Computed values

formula; space group; functional; density ρ [g/cm³]; mean nearest-neighbor separation [Å]
YScZr6Cu4; Pmm2; r²SCAN; 6.520; 2.839